- perovskite-type BaSnO$_3$, (111) film at 0% biaxial strain, space group Pm-3m: r²SCAN+rVV10 (remark: not checked against measurements) average bond length at the Ba sites 2.914 Å, shortest Ba–ligand distance 2.914 Å, ECN of Ba 12.0, maximum displacement d$_{max}$ of Ba from its ideal site 0.00 Å, average bond length at the Sn sites 2.060 Å, shortest Sn–ligand distance 2.060 Å
- perovskite-type BaCeO$_3$, sp. gr. Pnma, zero external stress: r²SCAN+rVV10 (remark: not checked against measurements) average bond length at the Ba sites 2.862 Å, shortest Ba–ligand distance 2.677 Å, ECN of Ba 7.7, maximum displacement d$_{max}$ of Ba from its ideal site 0.15 Å, average bond length at the Ce sites 2.249 Å, shortest Ce–ligand distance 2.245 Å
- SrZrO$_3$ (perovskite, 8 f.u. cell, 6 Ba in place of Sr), P21/m, one SQS, σ$_{ij}$ = 0: r²SCAN+rVV10 (remark: not checked against measurements; its symmetry isn't settled) average bond length at the Ba sites 2.917 Å, shortest Ba–ligand distance 2.754 Å, ECN of Ba 11.0, maximum displacement d$_{max}$ of Ba from its ideal site 0.03 Å, average bond length at the Sr sites 2.850 Å, shortest Sr–ligand distance 2.681 Å
- SrZrO$_3$ (perovskite, 8 f.u. cell, 2 Ba in place of Sr), P21/m, one SQS, σ$_{ij}$ = 0: r²SCAN+rVV10 (remark: not checked against measurements) average bond length at the Ba sites 2.844 Å, shortest Ba–ligand distance 2.641 Å, ECN of Ba 9.6, maximum displacement d$_{max}$ of Ba from its ideal site 0.08 Å, average bond length at the Sr sites 2.719 Å, shortest Sr–ligand distance 2.536 Å
- perovskite-type BaTiO$_3$, (110) film clamped to the lattice of SrRuO3, space group Amm2: r²SCAN+rVV10 (remark: not checked against measurements) average bond length at the Ba sites 2.796 Å, shortest Ba–ligand distance 2.758 Å, ECN of Ba 11.9, maximum displacement d$_{max}$ of Ba from its ideal site 0.08 Å, average bond length at the Ti sites 1.949 Å, shortest Ti–ligand distance 1.868 Å
- Ruddlesden-Popper Ba2ZrO4, (001) film at 0% biaxial strain, space group I4/mmm: r²SCAN+rVV10 (remark: not checked against measurements; functionals give different space groups) average bond length at the Ba sites 2.865 Å, shortest Ba–ligand distance 2.619 Å, ECN of Ba 8.6, maximum displacement d$_{max}$ of Ba from its ideal site 0.07 Å, average bond length at the Zr sites 2.099 Å, shortest Zr–ligand distance 2.091 Å